Computed values

Task: estimate the PBE0-D3(BJ) result for the gas-phase reaction In(NEt2)3 → In(NHEt)(NEt2)2 + C2H4 (remark: not checked against measurements).
Answer: activation enthalpy at 298 K (one step) 243.6 kJ/mol and activation entropy at 298 K and 1 bar (one step) 5 J/(mol K)

Q: What does ωB97M(2)//PBE0-D3(BJ) give for the gas-phase reaction Cu(hfac)2 → Cu(hfac)(CF3) + CF3C(O)CHCO (hfac: hexafluoroacetylacetonate) (remark: the same calculation in ωB97M-V missed its lab check on main-group barriers; a bond opens before this saddle, over an unknown barrier)?
A: The activation enthalpy at 298 K (one step) is 244.2 kJ/mol.

Q: What does CCSD(T)//PBE0-D3(BJ) give for the gas-phase reaction BH2(OMe) → BH + MeOH (remark: not checked against measurements; the saddle lies below the separated products)?
A: The activation enthalpy at 298 K (one step) is 455.8 kJ/mol.

Q: What does PW6B95-D3(BJ)//ωB97X-D3(BJ) give for the gas-phase reaction Hf(CH3)2Cp2 + SiH(OSiH3)3 → HfH(CH3)Cp2 + Si(CH3)(OSiH3)3 (second reactant: a molecular model of a hydride; surface modeled: silica) (remark: not checked against measurements)?
A: The activation enthalpy at 298 K (from separated reactants, singlet path) is 48.6 kJ/mol.

Q: What does r2SCAN+rVV10//PBE0-D3(BJ) give for the gas-phase reaction SiH3CH2CHCH2 → CH3CHCH2 + SiH2 (remark: the same calculation in ωB97M-V missed its lab check on main-group barriers)?
A: The activation enthalpy at 298 K (one step) is 260.9 kJ/mol.

Task: estimate the PBE0-D3(BJ)//ωB97X-D3(BJ) result for the exchange reaction SiCl4(g) + AlI3(g) → SiCl3I(g) + AlClI2(g) (remark: not checked against measurements).
Answer: activation enthalpy at 298 K (from separated reactants, singlet path) 60.8 kJ/mol

Task: estimate the r2SCAN-D4//PBE0-D3(BJ) result for the gas-phase reaction GeH3(NHMe) → GeH4 + HN=CH2 (remark: not checked against measurements).
Answer: activation enthalpy at 298 K (one step) 326.0 kJ/mol

Task: estimate the r2SCAN-D4//PBE0-D3(BJ) result for the gas-phase reaction Ti(OtBu)4 + H2 → TiH(OtBu)3 + tBuOH (remark: not checked against measurements; the saddle lies below the separated products).
Answer: activation enthalpy at 298 K (one step, from separated reactants) 141.6 kJ/mol

Q: What does PBE0-D3(BJ)//ωB97X-D3(BJ) give for the gas-phase reaction MoOF4 + SiCl(OSiH3)3 → Mo(OSi(OSiH3)3)ClF4 (second reactant: a molecular model of a chloride; surface modeled: silica) (remark: not checked against measurements)?
A: The activation enthalpy at 298 K (from separated reactants, singlet path) is 108.1 kJ/mol.

Q: What does ωB97M-V//ωB97X-D3(BJ) give for the gas-phase reaction HfCpCl3 + HOSiH2OSiH2OH → Hf(OSiH2OSiH2OH)Cl3 + CpH (second reactant: a molecular model of a pair of neighbouring silanols; surface modeled: silica) (remark: not checked against measurements; a proton relay through the neighboring OH wasn't searched, and can be far lower; another of the model's groups binds in the highest saddle, which may lie too low)?
A: The activation enthalpy at 298 K (from separated reactants, singlet path) is 9.9 kJ/mol.

Q: What does CCSD(T)//PBE0-D3(BJ) give for the gas-phase reaction BiH2(NEt2) → BiH3 + EtN=CHMe (remark: not checked against measurements)?
A: The activation enthalpy at 298 K (one step) is 248.4 kJ/mol.

Task: estimate the PBE0-D3(BJ)//ωB97X-D3(BJ) result for the gas-phase reaction Hf(CH3O)3Cp + SiF(OH)(OSiH3)2 → Hf(OSiF(OSiH3)2)(CH3O)2Cp + CH3OH (second reactant: a molecular model of a silanol beside a fluoride; surface modeled: silica) (remark: not checked against measurements; the saddle lies below the separated products).
Answer: activation enthalpy at 298 K (from separated reactants, singlet path) -51.3 kJ/mol

Q: What does r2SCAN-D4//ωB97X-D3(BJ) give for the gas-phase reaction H2O + cyclo[OSiH2OSiH2OSiH2OSiH2] → HOSiH2OSiH2OSiH2OSiH2OH (second reactant: a molecular model of a siloxane ring of four Si; surface modeled: silica) (remark: not checked against measurements)?
A: The activation enthalpy at 298 K (from separated reactants, singlet path) is 96.9 kJ/mol.

Task: estimate the r2SCAN+rVV10//PBE0-D3(BJ) result for the gas-phase reaction CF3CHCHC(CF3)O → CF2CCHC(CF3)O + HF (remark: the same calculation in ωB97M-V missed its lab check on main-group barriers).
Answer: activation enthalpy at 298 K (one step) 289.1 kJ/mol

Q: What does ωB97M(2)//PBE0-D3(BJ) give for the gas-phase reaction SiH3Cl + HF → SiH2FCl + H2 (remark: not checked against measurements; the barrier from the reactants' complex may be much higher)?
A: The activation enthalpy at 298 K (one step, from separated reactants) is 120.2 kJ/mol.

Task: estimate the ωB97M-V//ωB97X-D3(BJ) result for the abstraction reaction ZrCl4 + SiH3 → ZrCl3 + SiH3Cl in the gas phase (remark: this method missed its lab check on activation energies).
Answer: activation enthalpy at 298 K (from separated reactants, doublet path) 11.2 kJ/mol

Task: estimate the ωB97M-V//PBE0-D3(BJ) result for the gas-phase reaction SnCl3(OiPr) → SnHCl3 + Me2CO (remark: not checked against measurements).
Answer: activation enthalpy at 298 K (one step) 183.6 kJ/mol, Gibbs energy of activation at 298 K and 1 bar (one step) 186 kJ/mol, Gibbs energy of activation at 500 K and 1 bar (one step) 188 kJ/mol and Gibbs energy of activation at 700 K and 1 bar (one step) 189 kJ/mol

Q: What does r2SCAN-D4//ωB97X-D3(BJ) give for the gas-phase oxidative addition Rh(acac)(cod) + HCl → RhH(acac)(cod)Cl (acac: acetylacetonate, cod: 1,5-cyclooctadiene) (remark: the same calculation in ωB97M-V missed its lab check on activation energies)?
A: The activation enthalpy at 298 K (from separated reactants, singlet path) is 27.3 kJ/mol.

Q: What does PW6B95-D3(BJ)//ωB97X-D3(BJ) give for the protolytic elimination of HI from HfI4 + HCl to form HfClI3 in the gas phase (remark: the same calculation in ωB97M-V missed its lab check on activation energies)?
A: The activation enthalpy at 298 K (from separated reactants, singlet path) is 19.8 kJ/mol.

Task: estimate the ωB97M(2)//PBE0-D3(BJ) result for the gas-phase reaction InH2(NMe2) → InH + HNMe2 (remark: not checked against measurements).
Answer: activation enthalpy at 298 K (one step) 203.7 kJ/mol

Q: What does ωB97M-V//ωB97X-D3(BJ) give for the gas-phase addition OsO4 + SiH4 → OsO2(SiH3O)(OH) (remark: not checked against measurements)?
A: The activation enthalpy at 298 K (from separated reactants, singlet path) is 72.0 kJ/mol.

Task: estimate the r2SCAN-D4//ωB97X-D3(BJ) result for the gas-phase protolysis Ni(CH2CHCH2)2 + N2H4 → Ni(CH2CHCH2)(NH2NH) + CH3CHCH2 (remark: the same calculation in ωB97M-V missed its lab check on activation energies).
Answer: activation enthalpy at 298 K (from separated reactants, singlet path) 39.7 kJ/mol

Task: estimate the PBE0-D3(BJ)//ωB97X-D3(BJ) result for the gas-phase reaction HfCpCl3 + cyclo[NHSiH2NHSiH2] → Hf(NHSiH2NHSiH2(cyclo[CHCHCHCHCH]))Cl3 (second reactant: a molecular model of a silazane ring of two Si; surface modeled: silicon nitride) (remark: not checked against measurements; another of the model's groups binds in the highest saddle, which may lie too low; a structure keeps a stray imaginary mode).
Answer: activation enthalpy at 298 K (from separated reactants, singlet path) 65.1 kJ/mol

Task: estimate the r2SCAN-D4//PBE0-D3(BJ) result for the gas-phase reaction SiH2(NMe2)2 + HF → SiHF(NMe2)2 + H2 (remark: not checked against measurements; the barrier from the reactants' complex may be much higher).
Answer: activation enthalpy at 298 K (one step, from separated reactants) 81.1 kJ/mol

Task: estimate the PBE0-D3(BJ) result for the gas-phase reaction GeH3(OSiMe3) → GeH2 + SiMe3(OH) (remark: not checked against measurements).
Answer: activation enthalpy at 298 K (one step) 233.1 kJ/mol and activation entropy at 298 K and 1 bar (one step) -7 J/(mol K)

Task: estimate the PW6B95-D3(BJ)//ωB97X-D3(BJ) result for the gas-phase reaction MoOCl4 + SiH3OH → MoO(OSiH3)Cl3 + HCl (second reactant: a molecular model of a lone silanol, in its smallest model; surface modeled: silica) (remark: not checked against measurements).
Answer: activation enthalpy at 298 K (from separated reactants, singlet path) 14.9 kJ/mol

Task: estimate the PBE0-D3(BJ) result for the gas-phase reaction Y(OiPr)3 + NH3 → Y(NH2)(OiPr)2 + iPrOH (remark: not checked against measurements; the saddle lies below the separated products; the reactants first form a complex; the barrier from the reactants' complex may be much higher).
Answer: activation enthalpy at 298 K (one step, from separated reactants) -36.2 kJ/mol and activation entropy at 298 K and 1 bar (one step, from separated reactants) -179 J/(mol K)

Task: estimate the PW6B95-D3(BJ)//ωB97X-D3(BJ) result for the gas-phase silylation TiCl4 + SiH2Cl2 → Ti(SiHCl2)Cl3 + HCl (remark: not checked against measurements).
Answer: activation enthalpy at 298 K (from separated reactants, singlet path) 184.0 kJ/mol

Task: estimate the r2SCAN-D4//PBE0-D3(BJ) result for the gas-phase reaction Si(NEt2)(OMe)3 → Si(NHEt)(OMe)3 + C2H4 (remark: not checked against measurements).
Answer: activation enthalpy at 298 K (one step) 276.3 kJ/mol

Q: What does PW6B95-D3(BJ)//ωB97X-D3(BJ) give for the gas-phase oxidative addition Rh(acac)(cod) + H2 → RhH2(acac)(cod) (acac: acetylacetonate, cod: 1,5-cyclooctadiene) (remark: the same calculation in ωB97M-V missed its lab check on activation energies)?
A: The activation enthalpy at 298 K (from separated reactants, singlet path) is 92.0 kJ/mol.

Q: What does ωB97M-V//PBE0-D3(BJ) give for the gas-phase reaction Hacac → CH3C(O)CHCCH2 + H2O (Hacac: acetylacetone (enol)) (remark: this method missed its lab check on main-group barriers)?
A: The activation enthalpy at 298 K (one step) is 374.7 kJ/mol.

Q: What does PBE0-D3(BJ)//ωB97X-D3(BJ) give for the oxidative addition of NH3 to Rh(acac)(CO) to form RhH(acac)(NH2)(CO) in the gas phase (acac: acetylacetonate) (remark: the same calculation in ωB97M-V missed its lab check on activation energies)?
A: The activation enthalpy at 298 K (from separated reactants, singlet path) is -7.3 kJ/mol.